DFT results

According to HSE06 hybrid DFT, ordered In$_{0.5}$Ga$_{0.5}$As (Fd$\bar{3}$m, #227) (remark: doubtful: it includes the strain energy of another functional's geometry) has a ΔH$_{f}$ of -0.05 eV/atom. At the WC level, ZrPdAg (I4mm) shows a ΔH$_{f}$ of -0.50 eV/atom. According to DFT (PBEsol), Zr$_{4}$NbN$_{5}$ (R$\bar{3}$m, #166) has a ΔH$_{f}$ of -1.82 eV/atom. According to PET-MAD-S 1.6+D3(BJ) (machine-learned potential), Ag$_{2}$In$_{4}$BiSbS$_{4}$ (C222, #21) has a ΔH$_{f}$ of -0.37 eV/atom. At the DFT (PBEsol) level, ZrAuSn (P63/mmc) shows a ΔH$_{f}$ of -0.51 eV/atom. According to r2SCAN meta-GGA, ZrPdGe2 (P4/nmm) has a ΔH$_{f}$ of -0.62 eV/atom. At the OFR2 level, RbTaF$_{6}$ (R$\bar{3}$m, #166) (remark: doubtful: it includes the strain energy of another functional's geometry) shows a ΔH$_{f}$ of -3.18 eV/atom. According to DFT (PBEsol), SrCa3Ir2Ag2N2 (Pmna) has a ΔH$_{f}$ of -0.57 eV/atom. According to r2SCAN meta-GGA, BaSn (P4/mmm) has a ΔH$_{f}$ of -0.66 eV/atom. According to optB86b-vdW, ZnAt$_{2}$ (I$\bar{4}$2d, #122) (remark: doubtful: it includes the strain energy of another functional's geometry) has a ΔH$_{f}$ of -0.56 eV/atom. According to DFT (PBEsol), NaTi$_{2}$PbO$_{6}$ (C2/c, #15) has a ΔH$_{f}$ of -2.36 eV/atom. At the SevenNet-l3i5+D3(BJ) (machine-learned potential) level, C₈H₁₉AlCl₂N₂ (P2₁) shows a ΔH$_{f}$ of -0.33 eV/atom. At the MS0 level, TiOF$_{2}$ (P4/mmm, #123) shows a ΔH$_{f}$ of -3.33 eV/atom. According to r2SCAN meta-GGA, CdMnSn (P4/nmm, #129) (remark: not the ground state) has a ΔH$_{f}$ of -0.01 eV/atom. According to vdW-DF-cx, FeAlSi$_{2}$ (Cmcm, #63) (remark: doubtful: it includes the strain energy of another functional's geometry) has a ΔH$_{f}$ of -0.35 eV/atom. At the r2SCAN meta-GGA level, MgSc$_{2}$ZrO (P4/mmm, #123) shows a ΔH$_{f}$ of -1.28 eV/atom.